DFT results

compound	system	theory	remark	result
extra O atom at an interstitial site near the amorphous ZrO2/amorphous Al2O3 interface	on the amorphous ZrO2 side of interface 1 at 5.3 Å, 1 O + 2 Zr neighbours in the +2 state and 3 Zr in the -2 state	HISS	one site in one model; a metastable level in HSE06; not converged with the cell's size; its depth differs with its charge; the same calculation in HSE06 missed its lab check	0/-1 trap level above the valence band edge of amorphous ZrO2 3.18 eV; -1/-2 trap level above the valence band edge of amorphous ZrO2 1.30 eV
an O vacancy near the interface of amorphous ZrO2 on amorphous SiO2	1.3 Å into the amorphous ZrO2 from interface 2, at a site bonded to 3 Zr	HISS	one site in one model; a metastable level in HSE06; the same calculation in HSE06 missed its lab check	+1/0 trap level above the valence band edge of amorphous ZrO2 4.45 eV